Calculated properties

| crystal | symmetry | method | ω_p [eV] | √⟨v_F²⟩ [×10⁵ m/s] | ρ_0 × λ [×10⁻¹⁶ Ω m²] | smallest intraband plasma frequency [eV] | maximum plasma energy ħω_p [eV] | resistivity × MFP along the best axis [×10⁻¹⁶ Ω m²] |
|---|---|---|---|---|---|---|---|---|
| Rh4SnGe3 | Pm | r²SCAN | 4.46 | 5.04 | 13.3 | 2.53 | 6.03 | 7.82 |
| Sc2Ni9Al | P4/mmm | r²SCAN | 3.22 | 2.63 | 15.7 | 2.85 | 3.39 | 14.2 |
| Ca₄Ga₃Si | Pmm2 | r²SCAN | 2.98 | 4.06 | 24.3 | 1.87 | 3.78 | 17.4 |
| Y2FeSi2 | Immm | r²SCAN | 2.00 | 2.71 | 36.8 | 1.66 | 2.32 | 29.4 |
| Ca₂Au₄Al₃Sn | P-4m2 | r²SCAN | 5.13 | 7.52 | 14.7 | 3.48 | 5.78 | 11.6 |
| Ba₆AsSe₂I₃ | C2/m | r²SCAN+rVV10 | 2.96 | 5.92 | 34.1 | 2.73 | 3.09 | 31.9 |
| Ti₅Sn₃As | P6₃/mcm | r²SCAN | 2.37 | 2.82 | 25.7 | 1.98 | 2.99 | 16.7 |
| LaTiTaIr₂ | I-4m2 | r²SCAN | 3.94 | 4.55 | 14.9 | 2.82 | 4.39 | 12.2 |
| Sr₂CaLaO₄ | P2/m | r²SCAN | 3.77 | 6.43 | 22.4 | 3.52 | 3.95 | 20.8 |
| Y₁₀C₃Bi₄ | I4/mmm | r²SCAN+rVV10 | 3.24 | 4.07 | 19.8 | 1.81 | 3.76 | 14.8 |
| La₆AgAu | I4/mmm | r²SCAN | 2.81 | 3.27 | 22.4 | 1.10 | 3.35 | 16.1 |
| CaFe₄Ge₆ | I-42m | r²SCAN | 0.85 | 1.02 | 84.1 | 0.74 | 0.90 | 74.0 |